With RPBE//rev-vdW-DF2, we obtain for the surface reaction NO(ads) → N(ads) + O(ads) on Mo(111) a reaction barrier measured from the adsorbed reactant of 0.09 eV.

With optB88-vdW//rev-vdW-DF2, we obtain for the reaction Ru(tmm)(CO)3* → Ru(tmm)(CO)2* + CO* on Ru(0001) (tmm: trimethylenemethane) (remark: the same calculation in rev-vdW-DF2 missed its lab check; the saddle is mainly another motion than the bond's breaking) a reaction barrier measured from the adsorbed reactant of 0.24 eV and an energy of the activated complex relative to the reactant in the gas phase of -2.98 eV.

Calculations on SiI₂* → SiI* + I* on Co/Si-terminated CoSi(100) with RPBE//rev-vdW-DF2 yield a reaction barrier measured from the adsorbed reactant of 0.17 eV and an energy of the activated complex relative to the reactant in the gas phase of -2.22 eV.

Calculations on the reaction Ta((CH3)3CN)(N(CH3)2)(NH3)* → Ta((CH3)3CN)(HN(CH3)2)(NH2)* on N-terminated ε-TaN(10-11) with optB88-vdW//rev-vdW-DF2 (remark: the same calculation in rev-vdW-DF2 missed its lab check) yield a reaction barrier measured from the adsorbed reactant of 1.56 eV.

With r2SCAN+rVV10//rev-vdW-DF2, we obtain for the surface step SiHOC(CH₃)(CHC(CH₃)(O))* → SiOC(CH₃)(CHC(CH₃)(O))* + H* on the Rh(211) surface (remark: the same calculation in rev-vdW-DF2 missed its lab check; a bond is so stretched that an adsorbate may be little more than its pieces; the slab's lower magnetic state isn't used) a reaction barrier measured from the adsorbed reactant of 0.00 eV.

With rev-vdW-DF2, we obtain for the reaction CH2CHC* → CHCHC* + H* on Mo/Si-terminated tetragonal MoSi2(110) (remark: this method missed its lab check) a reaction barrier measured from the adsorbed reactant of 1.05 eV.

With r2SCAN+rVV10//rev-vdW-DF2, we obtain for CH₃C(CH₃)NCCH₃(a) → CH₃C(CH₂)NCCH₃(a) + H(a) on the Al-terminated (001) face of θ-CuAl₂ (remark: the same calculation in rev-vdW-DF2 missed its lab check) a reaction barrier measured from the adsorbed reactant of 1.19 eV.

With r2SCAN+rVV10//rev-vdW-DF2, we obtain for the surface reaction SiBrCl₃(ads) → SiBrCl₂(ads) + Cl(ads) on C49-TiSi₂(021) with Si termination (lattice parameters a < c < b) (remark: the same calculation in rev-vdW-DF2 missed its lab check) a reaction barrier measured from the adsorbed reactant of 0.73 eV and an energy of the activated complex relative to the reactant in the gas phase of 0.34 eV.

With RPBE//rev-vdW-DF2, we obtain for the reaction Al(CH3CH(CH2)CH3)(iPr-amd)* → Al(CH3CH(CH2)CH3)* + iPr-amd* on Al/Co-terminated CoAl(110) (iPr-amd: N,N'-diisopropylacetamidinate) a reaction barrier measured from the adsorbed reactant of 0.77 eV.

With rev-vdW-DF2, we obtain for the elementary step SiH₂Cl* + * → SiHCl* + H* on Ir(111) (remark: this method missed its lab check; the saddle is mainly another motion than the bond's breaking) a reaction barrier measured from the adsorbed reactant of 0.07 eV.

With r2SCAN+rVV10//rev-vdW-DF2, we obtain for the reaction HBr* → Br* + H* on Mo/N-terminated β-Mo2N(001) (remark: the same calculation in rev-vdW-DF2 missed its lab check; the saddle is mainly another motion than the bond's breaking) a reaction barrier measured from the adsorbed reactant of 0.02 eV and an energy of the activated complex relative to the reactant in the gas phase of -0.60 eV.

With optB88-vdW//rev-vdW-DF2, we obtain for I loss from SiCl₂I₂* to give SiCl₂I* and I* on the Si-terminated (210) facet of TiSi (axis convention b < c < a) (remark: the same calculation in rev-vdW-DF2 missed its lab check; an adsorbate has partly split; the barrier may be too low, as DFT didn't follow the whole path; it probably has a faster way to split) a reaction barrier measured from the adsorbed reactant of 0.01 eV.

With RPBE//rev-vdW-DF2, we obtain for CH₃NCH* dissociation to CH₃N* and CH* on Si-precovered, Si-terminated CoSi₂(111) (13.5 added atoms/nm²) (slab cell with a surface area of 1.12 nm²) (remark: the surface itself rearranges) a reaction barrier measured from the adsorbed reactant of 1.27 eV, a reverse activation barrier from the separately adsorbed products of 2.00 eV and a transition-state energy relative to that on the clean surface, both referenced to the gas phase of -0.05 eV.

With rev-vdW-DF2, we obtain for AlH(CH₃)* → Al(CH₃)* + H* on Al/Rh-terminated RhAl(110) (remark: this method missed its lab check; a bond is so stretched that an adsorbate may be little more than its pieces) a reaction barrier measured from the adsorbed reactant of 0.03 eV.

With optB88-vdW//rev-vdW-DF2, we obtain for the elementary step CF₃C(O)CC(O)O* + * → CF₂C(O)CC(O)O* + F* on Cu(111) (remark: the same calculation in rev-vdW-DF2 missed its lab check) a reaction barrier measured from the adsorbed reactant of 0.81 eV.